Calculated properties

At the r²SCAN level, AgTePSe in R3m, #160 (remark: doubtful: the gap is so narrow that the bands may be inverted) shows an electron effective mass of 0.06 m_0.